Computed values

| crystal | symmetry | functional | result |
|---|---|---|---|
| BaHgPuTe3 | P21/m, no. 11 | r2SCAN+rVV10 | mean Bader basin volume V_Bader of Ba 27.7 Å3; mean Bader basin volume V_Bader of Hg 27.6 Å3; mean Bader basin volume V_Bader of Pu 22.7 Å3; mean Bader basin volume V_Bader of Te 41.3 Å3 |
| Ba2TlIn | Amm2, no. 38 | r2SCAN | mean Bader basin volume V_Bader of Ba 31.3 Å3; mean Bader basin volume V_Bader of Tl 42.8 Å3; mean Bader basin volume V_Bader of In 42.6 Å3 |
| CaAu3Ga2 | P63/mmc, no. 194 | r2SCAN | mean Bader basin volume V_Bader of Ca 13.6 Å3; mean Bader basin volume V_Bader of Au 23.4 Å3; mean Bader basin volume V_Bader of Ga 16.3 Å3 |
| CrGeOS | Amm2, no. 38 | r2SCAN+rVV10 | mean Bader basin volume V_Bader of Cr 9.3 Å3; mean Bader basin volume V_Bader of Ge 21.8 Å3; mean Bader basin volume V_Bader of O 12.5 Å3; mean Bader basin volume V_Bader of S 20.8 Å3 |
| NiPd14Ag | Amm2, no. 38 | r2SCAN | mean Bader basin volume V_Bader of Ni 11.6 Å3; mean Bader basin volume V_Bader of Pd 15.2 Å3; mean Bader basin volume V_Bader of Ag 14.7 Å3 |
| Sc4RhPdGa2 | R-3m | r2SCAN | mean Bader basin volume V_Bader of Sc 11.2 Å3; mean Bader basin volume V_Bader of Rh 26.9 Å3; mean Bader basin volume V_Bader of Pd 26.1 Å3; mean Bader basin volume V_Bader of Ga 23.2 Å3 |
| La2RhZn3Ga4 | P-4m2 | r2SCAN | mean Bader basin volume V_Bader of La 22.6 Å3; mean Bader basin volume V_Bader of Rh 21.7 Å3; mean Bader basin volume V_Bader of Zn 17.2 Å3; mean Bader basin volume V_Bader of Ga 18.7 Å3 |
| Ba2Mg5Zn5 | Pmmm, no. 47 | r2SCAN | mean Bader basin volume V_Bader of Ba 30.0 Å3; mean Bader basin volume V_Bader of Mg 13.0 Å3; mean Bader basin volume V_Bader of Zn 32.7 Å3 |
| NiPt3B2 | C2/m, no. 12 | r2SCAN | mean Bader basin volume V_Bader of Ni 9.8 Å3; mean Bader basin volume V_Bader of Pt 16.8 Å3; mean Bader basin volume V_Bader of B 6.2 Å3 |
| YNiPdGe2 | I-4m2, no. 119 | r2SCAN | mean Bader basin volume V_Bader of Y 15.7 Å3; mean Bader basin volume V_Bader of Ni 14.4 Å3; mean Bader basin volume V_Bader of Pd 19.0 Å3; mean Bader basin volume V_Bader of Ge 18.3 Å3 |
| BaRhPt | Imma, no. 74 | r2SCAN | mean Bader basin volume V_Bader of Ba 21.5 Å3; mean Bader basin volume V_Bader of Rh 19.1 Å3; mean Bader basin volume V_Bader of Pt 21.3 Å3 |
| KTl2BSe3 | P21/m, no. 11 | r2SCAN+rVV10 | mean Bader basin volume V_Bader of K 21.4 Å3; mean Bader basin volume V_Bader of Tl 31.2 Å3; mean Bader basin volume V_Bader of B 7.7 Å3; mean Bader basin volume V_Bader of Se 33.4 Å3 |
| AgCo(SO4)2 | C2/m, no. 12 | r2SCAN+U | mean Bader basin volume V_Bader of Ag 15.9 Å3; mean Bader basin volume V_Bader of Co 8.9 Å3; mean Bader basin volume V_Bader of S 3.5 Å3; mean Bader basin volume V_Bader of O 14.2 Å3 |
| MgCuAg | P4/nmm, no. 129 | r2SCAN | mean Bader basin volume V_Bader of Mg 6.0 Å3; mean Bader basin volume V_Bader of Cu 18.4 Å3; mean Bader basin volume V_Bader of Ag 23.0 Å3 |
| ZrCu4Si2 | P42/mnm, no. 136 | r2SCAN | mean Bader basin volume V_Bader of Zr 14.2 Å3; mean Bader basin volume V_Bader of Cu 12.2 Å3; mean Bader basin volume V_Bader of Si 15.4 Å3 |
| LiBC | P63/mmc, no. 194 | r2SCAN | mean Bader basin volume V_Bader of Li 3.0 Å3; mean Bader basin volume V_Bader of B 3.4 Å3; mean Bader basin volume V_Bader of C 16.4 Å3 |
| MnVWO6 | P-1 | r2SCAN+U | mean Bader basin volume V_Bader of Mn 10.0 Å3; mean Bader basin volume V_Bader of V 6.9 Å3; mean Bader basin volume V_Bader of W 8.6 Å3; mean Bader basin volume V_Bader of O 12.6 Å3 |
| HfTi4Ir | C2/m, no. 12 | r2SCAN | mean Bader basin volume V_Bader of Hf 17.9 Å3; mean Bader basin volume V_Bader of Ti 13.9 Å3; mean Bader basin volume V_Bader of Ir 29.3 Å3 |
| La2Rh3PdSi4 | P-4m2, no. 115 | r2SCAN | mean Bader basin volume V_Bader of La 20.0 Å3; mean Bader basin volume V_Bader of Rh 20.3 Å3; mean Bader basin volume V_Bader of Pd 19.0 Å3; mean Bader basin volume V_Bader of Si 14.4 Å3 |
| Ni3OF5 | P1, no. 1 | r2SCAN+U | mean Bader basin volume V_Bader of Ni 8.6 Å3; mean Bader basin volume V_Bader of O 12.4 Å3; mean Bader basin volume V_Bader of F 12.2 Å3 |
| LaMg7Ag5 | Imm2, no. 44 | r2SCAN | mean Bader basin volume V_Bader of La 26.9 Å3; mean Bader basin volume V_Bader of Mg 10.3 Å3; mean Bader basin volume V_Bader of Ag 33.9 Å3 |
| GdYH2Br4 | P-6m2 | r2SCAN+rVV10 | mean Bader basin volume V_Bader of Gd 15.7 Å3; mean Bader basin volume V_Bader of Y 13.9 Å3; mean Bader basin volume V_Bader of H 7.6 Å3; mean Bader basin volume V_Bader of Br 33.4 Å3 |
| Fe2Pd6Sb | Fmmm, no. 69 | r2SCAN | mean Bader basin volume V_Bader of Fe 10.8 Å3; mean Bader basin volume V_Bader of Pd 16.4 Å3; mean Bader basin volume V_Bader of Sb 16.5 Å3 |
| CuMn2(AsO4)2 | P-1 | r2SCAN+U | mean Bader basin volume V_Bader of Cu 11.9 Å3; mean Bader basin volume V_Bader of Mn 11.1 Å3; mean Bader basin volume V_Bader of As 7.4 Å3; mean Bader basin volume V_Bader of O 14.6 Å3 |
| Sc5HfAl6 | Immm, no. 71 | r2SCAN | mean Bader basin volume V_Bader of Sc 12.5 Å3; mean Bader basin volume V_Bader of Hf 19.9 Å3; mean Bader basin volume V_Bader of Al 24.3 Å3 |
| BaMo6Te8 | R-3, no. 148 | r2SCAN+rVV10 | mean Bader basin volume V_Bader of Ba 27.1 Å3; mean Bader basin volume V_Bader of Mo 15.6 Å3; mean Bader basin volume V_Bader of Te 34.1 Å3 |
| Ti3In | I4/mmm, no. 139 | r2SCAN | mean Bader basin volume V_Bader of Ti 15.4 Å3; mean Bader basin volume V_Bader of In 26.8 Å3 |
| C8H12O4S | P21, no. 4 | r2SCAN+rVV10 | mean Bader basin volume V_Bader of C 7.3 Å3; mean Bader basin volume V_Bader of H 6.4 Å3; mean Bader basin volume V_Bader of O 14.4 Å3; mean Bader basin volume V_Bader of S 26.7 Å3 |
| Zr15N16 | P-1, no. 2 | r2SCAN | mean Bader basin volume V_Bader of Zr 11.4 Å3; mean Bader basin volume V_Bader of N 13.2 Å3 |
| Cu3TaNbO8 | P1, no. 1 | r2SCAN+U | mean Bader basin volume V_Bader of Cu 9.7 Å3; mean Bader basin volume V_Bader of Ta 9.4 Å3; mean Bader basin volume V_Bader of Nb 9.4 Å3; mean Bader basin volume V_Bader of O 12.8 Å3 |
| NbRuGe | Ima2, no. 46 | r2SCAN | mean Bader basin volume V_Bader of Nb 13.8 Å3; mean Bader basin volume V_Bader of Ru 16.8 Å3; mean Bader basin volume V_Bader of Ge 15.4 Å3 |
| Nb2AlC MAX phase | P63/mmc, no. 194 | r2SCAN | mean Bader basin volume V_Bader of Nb 14.6 Å3; mean Bader basin volume V_Bader of Al 18.0 Å3; mean Bader basin volume V_Bader of C 11.0 Å3 |